formula	case	theory	remark	result
amorphous In-Ga-Zn-O (In:Ga:Zn = 3:1:2)	Zn atom (bonded to 4 O; 2.50 Å from the defect) at an O vacancy holding two H (charge +2; as one H on metal and a hydroxyl; the missing O was bonded to 1 In and 2 Zn; nearest metals Zn at 1.9 Å, Zn at 2.0 Å, In at 2.1 Å, In at 3.3 Å and Ga at 3.4 Å)	LAK on r2SCAN geometries	such values missed their lab check; a learned potential made the glass	nuclear quadrupole coupling constant C_Q of ⁶⁷Zn 18.8 MHz
amorphous oxide of Ga and Zn in the atomic ratio 5:1	Zn atom (neighbours O at 1.97, 1.98, 2.12 and 2.17 Å; H at 1.72 Å; nearest metal Ga at 2.69 Å; 1.72 Å from the defect) at an O vacancy holding one H (charge -1; as H on metal; the missing O was bonded to 2 Ga and 1 Zn; nearest metals Ga at 1.6 Å, Ga at 1.6 Å, Zn at 2.3 Å, Ga at 2.9 Å and Ga at 3.1 Å)	HSE06 on r2SCAN geometries	such values missed their lab check; a learned potential made the glass; metals trap two of the electrons	nuclear quadrupole coupling constant C_Q of ⁶⁷Zn 19.5 MHz; η (EFG) 0.87
amorphous In-Ga-Zn-O (In:Ga:Zn = 2:1:3)	Zn atom (bonded to 4 O; 3.94 Å from the defect) at an O vacancy (charge 0; the missing O was bonded to 2 In and 1 Zn; nearest metals In at 1.7 Å, In at 2.2 Å, Zn at 2.4 Å, In at 3.0 Å and In at 3.1 Å)	HSE06 on r2SCAN geometries	such values missed their lab check; a learned potential made the glass	nuclear quadrupole coupling constant C_Q of ⁶⁷Zn -14.1 MHz
amorphous In-Ga-Zn-O (In:Ga:Zn = 5:1:3)	Zn atom (bonded to 4 O at 1.94 to 2.06 Å), pristine, quenched model 6	r2SCAN	such values missed their lab check; a learned potential made the glass	nuclear quadrupole coupling constant C_Q of ⁶⁷Zn 19.6 MHz; η (EFG) 0.35
amorphous oxide of In and Zn in the atomic ratio 1:5	Zn atom (bonded to 5 O; 2.36 Å from the defect) at an O vacancy holding two H (charge +2; as one H on metal and a hydroxyl; the missing O was bonded to 2 In and 2 Zn; nearest metals Zn at 1.8 Å, In at 2.4 Å, In at 2.4 Å, Zn at 2.8 Å and Zn at 3.6 Å)	LAK on r2SCAN geometries	such values missed their lab check; a learned potential made the glass	nuclear quadrupole coupling constant C_Q of ⁶⁷Zn 9.1 MHz
amorphous In-Ga-Zn-O (In:Ga:Zn = 5:1:6)	Zn atom (bonded to 4 O at 1.88 to 2.02 Å), pristine, quenched model 6	HSE06 on r2SCAN geometries	such values missed their lab check; a learned potential made the glass	nuclear quadrupole coupling constant C_Q of ⁶⁷Zn 24.8 MHz
amorphous oxide of Ga and Zn in the atomic ratio 1:1	Zn atom (bonded to 4 O; 3.63 Å from the defect) at an O vacancy (charge +2; the missing O was bonded to 2 Ga and 1 Zn; nearest metals Ga at 1.9 Å, Zn at 2.0 Å, Ga at 2.7 Å, Ga at 3.3 Å and Zn at 3.4 Å)	LAK on r2SCAN geometries	such values missed their lab check; a learned potential made the glass	nuclear quadrupole coupling constant C_Q of ⁶⁷Zn -21.4 MHz
amorphous In-Ga-Zn oxide (In:Ga:Zn = 2:1:2)	Zn atom (bonded to 4 O; 3.80 Å from the defect) at an O vacancy (charge 0; the missing O was bonded to 2 Ga and 1 Zn; nearest metals Ga at 1.3 Å, Zn at 1.9 Å, Ga at 2.7 Å, Zn at 2.8 Å and In at 3.4 Å)	LAK on r2SCAN geometries	such values missed their lab check; a learned potential made the glass; includes a lasting rearrangement of the glass	nuclear quadrupole coupling constant C_Q of ⁶⁷Zn 29.0 MHz